crystal; system; functional; remark; net spin on the atom (in its Voronoi cell) [electrons]
monoclinic HfO2; Y_Hf–Ti_Hf center, charge 0, spin 1/2, about C1 symmetry, nucleus: Hf with 7 O at 2.01 to 2.28 Å, 2.16 Å from the atom with the most spin; DD-PBE0 on HSE06 geometries; a lower, rearranged state exists; -0.005
4H-SiC; Ti_Si–Si_C center, 4H polytype, charge -1, spin 1/2, on the quasi-cubic site of C and the quasi-cubic site of Si, about Cs symmetry, nucleus: Si with 4 C at 1.83 to 1.90 Å, 3.23 Å from the atom with the most spin, mean of 2 alike; r2SCAN on HSE06 geometries; a mean over unlike nuclei or directions; 0.008